{"formula": "bismuth gallium nitride BiGa15N16", "sg": "P3m1, trigonal", "xc": "r2SCANh", "E_f [eV per atom]": -0.50}
{"formula": "intermetallic Zr2Ir2Cd", "sg": "Immm, orthorhombic", "xc": "DFT (r2SCAN)", "E_f [eV per atom]": -0.66}
{"formula": "Tl3PO4 (thallium(I) phosphate)", "sg": "P6_3, hexagonal", "xc": "DFT (r2SCAN)", "E_f [eV per atom]": -1.68}
{"formula": "sodium lutetium gold sulfide Na7Lu8AuS16", "sg": "C2, monoclinic", "xc": "hybrid DFT (HSE06)", "E_f [eV per atom]": -1.92}
{"formula": "Sr2CuO2I", "sg": "R-3m, rhombohedral", "xc": "r2SCAN+rVV10", "E_f [eV per atom]": -2.16}
{"formula": "ordered Na0.875Li0.125LuS2", "sg": "R-3m, rhombohedral", "xc": "hybrid DFT (HSE06)", "E_f [eV per atom]": -2.01}
{"formula": "Cu26Sb", "sg": "Fm-3m", "xc": "DFT (r2SCAN)", "E_f [eV per atom]": 0.02}
{"formula": "intermetallic ScAu2Al", "sg": "Fm-3m, cubic", "xc": "DFT (r2SCAN)", "E_f [eV per atom]": -0.73}
{"formula": "Ga15SbN16", "sg": "P3m1, trigonal", "xc": "r2SCANh", "E_f [eV per atom]": -0.51}
{"formula": "yttrium gallium chloride YGaCl", "sg": "P-3m1, trigonal", "xc": "r2SCAN+rVV10", "E_f [eV per atom]": -1.64}
{"formula": "ordered Sc0.0625Ga0.9375N", "sg": "P3m1, trigonal", "xc": "r2SCANh", "E_f [eV per atom]": -0.73}
{"formula": "magnesium osmium boride MgOs3B4", "sg": "Cmcm, orthorhombic", "xc": "r2SCAN+rVV10", "E_f [eV per atom]": -0.24}